DFT results

1. a free-standing (112) film of 8 cation layers cut from tetragonal (P42/nmc) HfO2, indexed on a 3.6 × 3.6 × 5.2 Å cell, with 1 × (O added as a peroxide) on each face per 36 Å² cell: r2SCAN+rVV10 (remark: not checked against measurements; the k-mesh can miss a band edge) bulk-referenced electron affinity (average of the two surfaces) 2.42 eV
2. α-cristobalite SiO2(101) with 4.9 single silanols per nm², loss peak (mostly the O-H stretch of OH bonded to Si) in the infrared difference spectrum (after less before, reacting groups only, field normal to the surface, 20 cm-1 line width) of the step O-SiMe3* + SiH(NMe2)3 → O-SiH(NMe2)2* + SiMe3(NMe2) (earlier: SiMe3(NMe2) binds at O-H and loses NMe2 as HNMe2), 1.6 nm² cell: r2SCAN+rVV10 (remark: such values missed their lab check in r2SCAN+rVV10; the product may have lower forms) harmonic normal-mode frequency 3783 1/cm